We ran r2SCAN+rVV10 shifted to the HSE06 gap on C20H12Cl2HgN2 (P2/c, #13) and found that its refractive index at 589 nm (at 40° from c) is 1.96, its refractive index at 589 nm (at 31° from a) is 2.37 and its refractive index at 589 nm (along b) is 2.39.

We ran r2SCAN on BHfIrRu2 (P4/mmm, #123) and found that its nearest neighbours (Ir–B) is 2.04 Å, its nearest neighbours (Ru–B) is 2.06 Å and its nearest neighbours (Hf–Ru) is 2.89 Å.

When CdO10P2V2 (Fdd2, #43) is calculated with r2SCAN+U, the Curie Weiss temperature is 6.1 K.

We ran r2SCAN+U on GaIn2MnO6 (P1, #1) and found that its field gradient Vzz (Mn) is -3.80 ×10²¹ V/m², its field gradient's asymmetry (Mn) is 0.20, its quadrupole coupling size (Mn) is 30.3 MHz, its highest NQR line (Mn) is 9.03 MHz, its field gradient Vzz (Ga) is -6.32 ×10²¹ V/m² and its field gradient's asymmetry (Ga) is 0.26.